First-principles data

Task: estimate the DFT-LDA result for NaHgSe [C2/m].
Answer: calculated band gap 1.11 eV

Q: What does r2SCAN meta-GGA give for tetragonal MgCdTeSe [P4/mmm]?
A: The calculated band gap is 0.00 eV.

Q: What does r2SCAN-L give for cubic Be₆CdHgSe₈ [F-43m] (cell parameters taken from Be₆CdHgS₈)?
A: The calculated band gap is 2.36 eV.

Q: What does RS-DDH give for triclinic C₁₁H₈BrN₃O [P-1]?
A: The calculated band gap is 4.49 eV.

Q: What does DD-r2SCANH give for triclinic C₁₄H₄S₁₂ [P-1] (under biaxial strain of -3% in the (001) plane, other dimensions fixed)?
A: The calculated band gap is 2.42 eV.

Task: estimate the HSE06 hybrid DFT result for Mg2Pd5Ag3Au2 [Cm].
Answer: calculated band gap 0.00 eV

Task: estimate the DD-RSH-CAM result for CdZn3Se3Te [R3m].
Answer: calculated band gap 1.97 eV

Task: estimate the HSE06 hybrid DFT result for cubic IrAl₂ [Fm-3m] (uniaxial [111] strain of +2%, laterally clamped).
Answer: calculated band gap 0.00 eV

Q: What does r2SCAN meta-GGA give for trigonal SrCu₂GeSe₄ [P3₂21] (cell parameters taken from SrCu₂GeS₄)?
A: The calculated band gap is 1.21 eV.

Q: What does DFT (PBEsol) give for tetragonal Mn₂Co₄GeSb [P4/mmm]?
A: The calculated band gap is 0.00 eV.

Q: What does HSE06@PBE give for HZn2PS5 [P-1]?
A: The calculated band gap is 3.31 eV.

Task: estimate the r2SCAN meta-GGA result for tetragonal Ta₂AuNiCu₂In₂ [P-4m2].
Answer: calculated band gap 0.00 eV

Task: estimate the HSEsol result for trigonal In₅AlP₄As₂ [P3m1].
Answer: calculated band gap 0.97 eV

Q: What does HSE06 hybrid DFT give for trigonal Ga₂AlBP₃Sb [P3m1] (under biaxial strain of +1.5% in the (0001) plane, other dimensions fixed)?
A: The calculated band gap is 0.00 eV.

Q: What does LDA (VWN) give for monoclinic TaRh [P2₁/m]?
A: The calculated band gap is 0.00 eV.
When TaRh (phase not stated) is measured, the band gap is 0 eV (a metal, no gap).

Q: What does HSE06 hybrid DFT give for Y2HgAl [P4/mmm] (on the lattice of Y2ZnAl)?
A: The calculated band gap is 0.00 eV.